Calculated properties

- (0001) face of 4H-SiC fully covered with OH, one on each surface Si atom, ordered monolayer of the silanetriol C6H7F9O3Si (O-H* + R-Si(OH)3 → O-Si(OH)2R* + H2O, R = 1H,1H,2H,2H-perfluorohexyl): rev-vdW-DF2 (remark: not checked against measurements; on the hexagonally stacked one of this polytype's two terraces; the silanes aren't cross-linked; a small difference, which magnifies errors) differential reaction energy per molecule from 2.44 to 3.05 molecules/nm² (negative = favorable) -1.1 eV, differential reaction energy per molecule from 3.05 to 3.49 molecules/nm² (negative = favorable) -0.6 eV
- monoclinic zirconia (P2$_1$/c), Ti-on-Zr substitution next to a La-on-Zr substitution ($\mathrm{Ti_{Zr}}$–$\mathrm{La_{Zr}}$), charge 0, spin 1/2, about C1 symmetry, nucleus: Zr with 7 O at 2.01 to 2.35 Å, 2.16 Å from the atom with the most spin: PBEsol on HSE06 geometries (remark: a lower, rearranged state exists; the isotropic part is numerically unsure by about 3 MHz; the isotropic part lacks core polarization) ⁹¹Zr isotropic hyperfine coupling constant 7.12 MHz
- conversion of surface-bound Al(CH$_3$)$_2$ and CoCl$_2$ into surface-bound Al(CH$_3$)$_2$Cl and CoCl on Co(0001): RPBE//rev-vdW-DF2 (remark: the path may rise further; only an estimate, as no saddle converged; a reactant or product has no intact minimum; further bonds break past the saddle) ΔE‡ from the separately adsorbed reactants 0.50 eV
- pristine ($\bar{1}$11) facet of m-HfO$_2$, surface O atom (bonded to 3 Hf, and to Si of the adsorbate; 0.5 Å below the adsorbate-free surface's top heavy atom) beside intact adsorbed SiH2(NHtBu)2, surface coverage 0.76 nm⁻²: PBEsol ΔSCF on r2SCAN+rVV10 geometries (remark: its lab check passed, but had no case like this; at best metastable, as a reacted form is lower) O 1s binding energy (referenced to the vacuum level of the adsorbate-free surface, calibrated to one measured line) 536.37 eV, O 1s chemical shift referenced to the substrate's own O 1s line 0.72 eV
- CHCCHCCH(ads) → CHCCHCC(ads) + H(ads) on the Ir(100) surface: harmonic transition-state theory on optB88-vdW//rev-vdW-DF2 (remark: the same calculation in rev-vdW-DF2 missed its lab check on barriers) log10 k$_f$(200 °C) in s⁻¹ 3.5, log10 k$_f$(300 °C) in s⁻¹ 5.3, log10 k$_f$(400 °C) in s⁻¹ 6.5, log10 k$_b$ (s⁻¹ per site, unit coverages) at 300 °C 6.8
- ordered Hf$_{0.5}$Zr$_{0.5}$O$_2$ (Pc), H at an interstitial site next to a W-on-Hf substitution ($\mathrm{H_{i}}$–$\mathrm{W_{Hf}}$), spin state with total moment 2 μB for defect charge +1 and 1 μB for defect charge 0, metastable form of the defect at charge +1: DD-r2SCAN + one-dimensional multiphonon theory with HSE06 coupling (remark: a lower electronic state was found; one vibration describes it poorly; the host also self-traps holes; such values missed their lab check badly, and real capture can be far faster) hole-capture cross section of the 0 charge state at room temperature, direct multiphonon process 7e-18 cm²
- SrTiO$_3$-based perovskite alloy with 4 Ca on the Sr sublattice and 4 Hf on the Ti sublattice per 8 formula units, single SQS, zero stress, space group P1, pseudocubic axes with a ≤ b ≤ c: LDA (remark: not checked against measurements; the perovskite cell's tilts and polarity may come from its cation order) average cation–anion–cation bond angle between linked octahedra 154.6 °, greatest deviation of any interaxial angle from 90° 0.7 °
- copper (Cu) (Fm$\bar{3}$m), pair of substitutional germanium (replacing copper) and interstitial oxygen atoms, separated by 3.23 Å, 3 host atoms adjacent to both, 6 Cu around O, 108-site supercell: r²SCAN change in total relaxation volume on association of the two defects 0.1 Å^3, maximum displacement d$_{max}$ of the host atoms 0.20 Å, Bader charge on Ge -0.02 e, closest Ge-Cu contact 2.51 Å, off-center displacement of Ge 0.09 Å, Bader charge on O -1.15 e